We ran optB88-vdW//rev-vdW-DF2 on CH3CH2I* → C2H5* + I* on Rh(111) precovered with 9.9 F/nm² (1.01 nm² cell) (remark: not checked against measurements) and found that its reaction energy (each species adsorbed separately) is -0.45 eV.
We ran ωB97M-V/SMD//B3LYP-D4 with 12 explicit outer waters plus a DLPNO-CCSD(T) correction found without them on the aqueous equilibrium [AsO2(H3SiO4)(OH)]⁻ ⇌ [AsO3(H3SiO4)]²⁻ + H⁺ (ligand, in any protonation state: silicate) (remark: the same calculation in ωB97M-V/SMD missed its lab check; the method's mean absolute error on like measurements is 1.9 log units) and found that its pKa at 25 °C is 6.6.
We ran r2SCAN+rVV10 on wurtzite ZnO with Na on 25% of the cation sites and B on 25% of the cation sites (stress-free, one quasi-random Zn24Na12B12O48 cell) (remark: this method missed its lab check) and found that its optical permittivity perpendicular to c is 3.29 and its optical permittivity along c is 3.27.
We ran RPBE ΔSCF on r2SCAN+rVV10 geometries on a surface W atom (bonded to 10 W, and to 2 C and Ni of the adsorbate; level with the adsorbate-free surface's top heavy atom) beside the adsorbed product of the step Ni(CO)4 → Ni(CO)3* + CO* on W(110) (clean surface) (coverage 0.88 per nm²) (remark: its lab check passed, but had no case like this; the product may have lower forms) and found that its core-level W 4f7/2 binding energy (from the Fermi level, calibrated to one measured line) is 31.14 eV and its core-level W 4f7/2 binding-energy shift (relative to the substrate's own line) is -0.26 eV.
When the Ge_Si-V_C complex in 4H-SiC [P63mc, #186] (in its lowest form at each charge) is calculated with r2SCAN (remark: not checked against measurements), the transition level above valence band (+2/+1) is 1.23 eV, the pressure coefficient of the transition level's height above the valence band (+2/+1) is -5 meV/GPa and the pressure coefficient of the transition level's depth below the conduction band (+2/+1) is 7 meV/GPa.
We ran r2SCAN molecular dynamics on one impact of a neutral 35 eV Ar atom on rearranged form of amorphous SiO2 with F (incident along the normal, aimed at a point 0.1 Å from the highest atom, which is F, on a line that passes 0.10 Å from F 0.8 Å above the top and 1.02 Å from Si 0.4 Å below the top, slab at 0 K, depths below the host's highest atom, negative above it) (remark: the slab is thin for this impact; one trajectory, not a mean; a learned potential made the glass) and found that its depth of the projectile (at 55.7 fs) is -0.90 Å, its depth of the projectile (at 81.7 fs) is -0.31 Å, its depth of the projectile (at 230.4 fs) is 2.65 Å, its depth of the projectile (at 402.4 fs) is 3.44 Å, its depth of the projectile (at 588.4 fs) is 1.38 Å and its depth of the projectile (at 831.4 fs) is -1.55 Å.
We ran r2SCAN on r2SCAN+rVV10 geometries on the reaction W-O + HF → W-F + H-O of one molecule with one W-O bond in WO3 in the amorphous state (mean over 3 typical bonds) (remark: the same calculation in r2SCAN+rVV10 missed its lab check on reaction energies; a learned potential made the glass; its cells are open ones, with large voids; the search is unsure in glasses with a metal; at some sites the attacked bond doesn't fully break) and found that its reaction energy (from the free gas and the empty glass, negative if favourable) is 0.01 eV.
When the (110) surface of TiSi [Pnma] (FeB-type structure, axes b < c < a, 15.9 Å slab, relaxed in the 1×1 cell, cut between atomic planes 0.47 Å apart, with Ti outermost on both sides) is calculated with r2SCAN, the work function is 4.05 eV.
We ran HSE06 on oxygen interstitial (O_i) in a-In-Ga-Zn-O with In:Ga:Zn = 4:2:3 (at a site where it rests at charge 0 as a peroxide ion, with O bonded to Zn at 1.91 Å, In at 2.18 Å, and O bonded to In at 2.22 Å, In at 2.28 Å, In at 2.31 Å) (remark: a learned potential made the glass; not checked against measurements, and a related check on crystals missed; a single hole may be bound too weakly; one site in one model; a lower form of another sort isn't counted) and found that its effective correlation energy U is -0.66 eV.
We ran RPBE on migration of Zr along a Σ3 [1-10](111) symmetric tilt grain boundary in fcc-Al (remark: the same calculation in r2SCAN missed its lab check) and found that its energy of the substitutional Zr above the most stable state of Zr there is 0.00 eV and its energy of the pair of substitutional Zr and a vacancy on Al sites above the most stable state of Zr there is 0.49 eV.
We ran RPBE//rev-vdW-DF2 on the reaction Ti(N(CH3)2)Cl2* → Ti(N(CH3)2)Cl* + Cl* on Si-terminated C49-TiSi2(021) (axes a < c < b) and found that its activation barrier from the adsorbed reactant is 0.33 eV.
When a C atom (in C11H10Co2O5; bonded to H, C and 2 Co) of the adsorbed product of the step CCTBA → CO* + C11H10Co2O5* (CCTBA dissociates at its Co-C bond) on Cu(111) (clean surface) (coverage 1.14 per nm²) is calculated with RPBE ΔSCF on r2SCAN+rVV10 geometries (remark: its lab check passed, but had no case like this; the product may have lower forms), the core-level C 1s binding energy (from the Fermi level, calibrated to one measured line) is 283.81 eV.
We ran LDA on a vdW bilayer of GaSe with zero twist angle and AbbA BccB stacking (at -4% biaxial strain, sites lettered from the bottom, anions in capitals) (remark: not checked against measurements) and found that its interlayer spacing between the facing atomic planes is 3.193 Å, its electrostatic potential step (vacuum above minus below) is -24.6 mV, its interlayer shear mode of rigid layers is 12.3 cm-1, its interlayer breathing mode of rigid layers is 23.4 cm-1 and its mean electrostatic potential at the upper layer's atoms minus the lower's is -24.8 mV.
When the reaction Si-H + NH3 → Si-NH2 + H2 of one molecule with one Si-H bond in Si-rich hydrogenated amorphous silicon nitride (a-SiN:H, 13 at.% H, Si52N56H16 supercell) (at the bond with the lowest transition state found) is calculated with PBE0-D3(BJ) on r2SCAN+rVV10 geometries (remark: barely checked against measurements; the glass is a bond-switching model; probably about 0.2 eV too low, to judge by coupled cluster on molecules), the activation barrier (from the molecule's lowest state beside the bond) is 1.19 eV.
We ran ωB97M-V/C-PCM//B3LYP-D4 on cleavage of the Si-C bond in SiF3-CF3 by aqueous HF, a cluster model for as-deposited and plasma-treated low-k dielectrics (3 further explicit waters, etchant at 1 mol/L, associative path) (remark: this method missed its lab check) and found that its Gibbs energy barrier at 25 °C (largest rise from the reactants or any minimum reached first) is 107.4 kJ/mol and its log10 of the Eyring rate per bond in s⁻¹ (25 °C, 1 mol/L of etchant) is -6.0.
We ran one-shot HSE06 on r2SCAN+rVV10 orbitals and geometries on a free-standing (111) film of 6 cation layers cut from polar orthorhombic (Pca21) HfO2 (polar axis c, 1×2 cell, with 2 × (OH⁻ added on the positive face and H⁺ added on the negative face), doped with 2 Al for Hf and 1 O vacancy per 90 Å² cell, dopants in the outermost cation layer at the polarization's positive face) (remark: not checked against measurements; includes a lasting rearrangement of the host) and found that its solution energy (taking up corundum and giving off monoclinic HfO2) is 0.170 eV per Al.